Computed values

1. α-Al2O3 [R-3c, #167], Mg-on-Al substitution next to a Si-on-Al substitution (Mg_Al–Si_Al), charge +1, spin 1/2, about C1 symmetry, nucleus: Mg with 6 O at 1.93 to 2.33 Å, part of the defect, 2.33 Å from the atom with the most spin: HSE ²⁵Mg NQCC 9.86 MHz, quadrupole asymmetry parameter 0.28, atomic spin population (Voronoi partitioning) 0.004 electrons, PAW-sphere s spin population of the atom -0.001 electrons, Nd↑ − Nd↓ in the atom's PAW sphere 0.001 electrons
2. MgO, Cd-on-Mg substitution (Cd_Mg), charge +1, spin 1/2, about D2h symmetry, nucleus: Mg with 6 O at 2.05 to 2.12 Å, 2.12 Å from the atom with the most spin, mean of 2 alike: PBEsol on HSE06 geometries ²⁵Mg NQCC 1.17 MHz, atomic spin population (Voronoi partitioning) 0.005 electrons
3. C [Fd-3m], Mg on C's site next to a vacancy of C, charge -3, spin 1/2, about Ci symmetry, nucleus: Mg with 6 C at 2.05 to 2.07 Å, part of the defect, 2.06 Å from the atom with the most spin: DD-PBE0 on HSE06 geometries ²⁵Mg NQCC -9.39 MHz, atomic spin population (Voronoi partitioning) 0.027 electrons
4. BN [F-43m], Mg on B's site next to a vacancy of B, charge -1, spin 1/2, about C1 symmetry, nucleus: Mg with 4 N at 1.86 to 1.97 Å, part of the defect, 2.81 Å from the atom with the most spin: HSE (remark: the ground state is unsure) ²⁵Mg NQCC 11.4 MHz, quadrupole asymmetry parameter 0.52, atomic spin population (Voronoi partitioning) -0.001 electrons